HSE06 hybrid DFT predicts that tetragonal YZr$_2$Au (P4mm, #99) has a ΔE$_f$ of -0.33 eV/atom.
PET-OMAD-S (machine-learned potential) gives tetragonal ZrAl$_2$Ge (I4/mmm, #139) a ΔE$_f$ of -0.52 eV/atom.
DFT-LDA gives cubic KSrBi (F$\bar{4}$3m, #216) a ΔE$_f$ of -0.70 eV/atom.
r2SCAN meta-GGA gives rhombohedral KLaTe$_2$ (R$\bar{3}$m, #166) a ΔE$_f$ of -1.77 eV/atom.
PET-MAD-S 1.6 (machine-learned potential) gives orthorhombic K$_3$RbCl$_4$F$_4$ (Amm2, #38) a ΔE$_f$ of -2.03 eV/atom.
MACE-MPA-0 (machine-learned potential) gives orthorhombic Ta$_4$W$_3$Al (Pmmm, #47) a ΔE$_f$ of -0.12 eV/atom.
RPA@r2SCAN gives As2S2Te (R3m) a ΔE$_f$ of -0.09 eV/atom.
r2SCAN meta-GGA gives hexagonal Hf$_4$CuGaC$_2$ (P$\bar{6}$m2, #187) a ΔE$_f$ of -0.69 eV/atom.
r2SCAN meta-GGA predicts that Mo4Si2CN (P-3m1) has a ΔE$_f$ of -0.12 eV/atom.
LAK gives rhombohedral Ge$_2$SeTe (R3m, #160) (remark: doubtful: it includes the strain energy of another functional's geometry) a ΔE$_f$ of 0.02 eV/atom.
r2SCAN meta-GGA gives trigonal BeMn$_3$Te$_4$ (P3m1, #156) (remark: not the ground state) a ΔE$_f$ of -0.48 eV/atom.
r2SCAN meta-GGA gives rhombohedral Mg$_2$Hg$_3$OTe$_4$ (R3m, #160) a ΔE$_f$ of -0.43 eV/atom.